crystal  system  method  remark  initial-state Ga 1s core-level binding energy shift relative to the Ga average in the defect-free film [eV]  initial-state gallium 1s core-electron binding energy minus that of the same atom without the defect [eV]
glassy Ga₂O₃  Ga atom (bonded to 5 O; 3.24 Å from the defect) at interstitial H (charge -1; as H on metal; nearest metals Ga at 1.5 Å, Ga at 2.5 Å, Ga at 2.8 Å, Ga at 3.0 Å and Ga at 3.2 Å)  r2SCAN  not checked against measurements; a learned potential made the glass; usually not the lowest form at this charge; includes a lasting rearrangement of the glass; without the cell's charged background, about 0.2 eV higher per unit of positive charge; with the core hole its sign may differ  0.16  -0.26